{"compound": "monoclinic indium germanate", "system": "uniaxial strain ε = +1% along [001]", "method": "PBEsol", "longest distance from In to its first shell of neighbours [Å]": 2.215, "mean transverse strain [%]": -0.340}
{"compound": "In5GaNAs5", "space_group": "Cm", "system": "ε = +1.5% along [001], all other strain components zero", "method": "PBEsol", "energy relative to the unstrained cell [meV/atom]": 1.433, "uniaxial stress, positive in tension [GPa]": 1.319}
{"compound": "Bi2Te", "space_group": "P-3m1", "method": "vdW-DF-cx", "energy of formation [eV per atom]": -0.10}
{"compound": "InGaO3", "space_group": "R32", "system": "(0001) plane strained biaxially by +0.5%", "method": "PBEsol", "mean electron mass [electron masses]": 0.17}
{"compound": "Ta2Rh", "space_group": "I4/mcm", "system": "on the lattice of Zr2Rh", "method": "r2SCAN", "calculated band gap [eV]": 0.00}
{"compound": "Ti4InAlC2", "space_group": "P-6m2", "method": "LDA", "remark": "doubtful: it includes the strain energy of another functional's geometry", "energy of formation [eV per atom]": -0.76}
{"compound": "Ba3O2Se", "space_group": "P-3m1", "system": "cell parameters taken from Sr3O2Se", "method": "HSEsol", "calculated smallest direct gap [eV]": 2.165}
{"compound": "SiGe", "space_group": "P-3m1", "method": "GFN1-xTB (tight binding)", "volume [Å³ per atom]": 23.2}
{"compound": "KLiNb2O6", "space_group": "R3", "method": "PBE", "volume [Å³ per atom]": 13.1}
{"compound": "Ni3Bi4", "space_group": "C2/m", "system": "+1% biaxial strain in the (001) plane", "method": "PBE", "lattice constant a [Å]": 13.15, "lattice constant b [Å]": 4.227, "lattice constant c [Å]": 5.711, "density [g/cm³]": 11.07, "mean distance to the nearest neighbour [Å]": 2.749, "shortest distance from Bi to its first shell of neighbours [Å]": 2.724}
{"compound": "Cs2Nb2I3Br3", "space_group": "Amm2", "system": "(001) plane strained biaxially by +0.5%", "method": "LDA", "remark": "without LO-TO splitting", "top optical phonon [cm⁻¹]": 294}
{"compound": "Y3Sc4N7", "space_group": "Cm", "method": "PET-OMAD-S (machine-learned potential)", "volume [Å³ per atom]": 12.5}
{"compound": "PZT 50/50", "space_group": "R3m", "system": "uniaxial strain ε = -1% along [0001]", "method": "PBE", "calculated smallest direct gap [eV]": 2.740}
{"compound": "Ni3Cu4Al5", "space_group": "Cmm2", "method": "SevenNet-0 (machine-learned potential)", "remark": "doubtful: it relaxed to a cell whose proportions differ from the given one's by over 8%", "energy of formation [eV per atom]": -0.16}
{"compound": "Ir2AlSi2", "space_group": "P-3m1", "method": "TPSS", "calculated band gap [eV]": 0.00}
{"compound": "MnFeGa4O8", "space_group": "F-43m", "system": "uniaxial strain ε = -3.6% along [110]", "method": "r2SCAN", "remark": "not the ground state", "largest spin moment on one atom [μB]": 4.370, "energy relative to the unstrained cell [meV/atom]": -2.647, "uniaxial stress, positive in tension [GPa]": -6.919}
{"compound": "LiNaBr2", "space_group": "P4/mmm", "method": "PET-OMAD-S (machine-learned potential)", "volume [Å³ per atom]": 22.8}
{"compound": "hexagonal tantalum diboride", "method": "PBE", "calculated band gap [eV]": 0.00, "measured": "band gap = 0 eV (metallic, no gap)"}
{"compound": "RbPb2I5", "space_group": "I4/mcm", "method": "PET-MAD-S 1.6 (machine-learned potential)", "volume [Å³ per atom]": 40.5}
{"compound": "RhCo2Pt3", "space_group": "P4/mmm", "method": "PBE", "density of states within about 0.2 eV of the Fermi level [states/eV per atom]": 1.339, "spin polarisation near the Fermi level [%]": -17.47, "largest spin moment on one atom [μB]": 1.977}
{"compound": "calcium phosphide", "space_group": "P-3m1", "method": "PBEsol", "static permittivity": 16.8}
{"compound": "CrMoN2", "space_group": "R-3m", "system": "cell parameters taken from TiMoN2", "method": "AM05", "net moment [μB per atom]": 0.68}
{"compound": "TiSSe", "system": "sheet", "method": "PBE+SOC", "remark": "doubtful", "work function [eV]": 5.45}
{"compound": "La2FeScO6", "space_group": "P4/mmm", "system": "cell parameters taken from La2FeAlO6", "method": "AM05", "net moment [μB per atom]": 0.21}